{"compound": "the gas-phase ligand exchange SnHCl + SiH4 → SnH2 + SiH3Cl", "method": "ωB97X-D3(BJ)", "r(Sn–Cl) of the reacting bond in the first reactant [Å]": 2.36, "Mayer bond order of the first reactant's reacting tin–chlorine bond": 0.99, "net charge on the Sn atom in reactant 1 by Hirshfeld partitioning [e]": 0.39, "length of the silicon–hydrogen bond that reacts in the second reactant [Å]": 1.48, "Mayer bond index for the Si-H bond that reacts in the second reactant": 0.96, "Hirshfeld atomic charge q(Si) in the second reactant [e]": 0.29}
{"compound": "an intermediate of the gas-phase ligand exchange Sn(C2H5)Cl + Zn(C2H5)2 → Sn(C2H5)2 + Zn(C2H5)Cl", "system": "singlet, with both the old and the new bonds, off the path", "method": "ωB97X-D3(BJ)", "Sn–Cl distance (bond broken in the reaction) [Å]": 2.61, "Mayer bond order of the Sn–Cl bond broken in the reaction": 0.45, "Zn–C distance (bond broken in the reaction) [Å]": 2.45, "Mayer bond order of the Zn–C bond broken in the reaction": 0.22, "r_Sn–C (bond formed during the reaction) [Å]": 2.27, "Mayer bond order of the Sn–C bond formed in the reaction": 0.79}